Computed values

Compound, Symmetry, Case, Functional, WF [eV]
(100)-oriented tetragonal CaMgIn surface, "P4/nmm, No. 129", 17.8 Å thick film, HSE, 3.23
(100)-oriented orthorhombic CuTa2O6 surface, "Imm2, No. 44", 5.7 Å thick film, GGA-PBEsol, 6.21
MgZrPdCu, F-43m, "(110) surface, 6.8 Å film", optB88-vdW, 3.94
(100)-oriented monoclinic Y8FeGa2 surface, "C2/m, No. 12", 8.5 Å thick film, HSE03, 3.06
Mg5Zr4, I4/mmm, "(100) surface, 9.8 Å film", r²SCAN, 3.28
MgPd8, I4/mmm, "(100) surface, 8.2 Å film", HSE, 4.48
(010)-oriented orthorhombic Ag2SiTe3 surface, "Imm2, No. 44", 12.9 Å thick film, r²SCAN, 4.81
(110)-oriented cubic VW3 surface, "Fm-3m, No. 225", 8.8 Å thick film, mBEEF, 4.82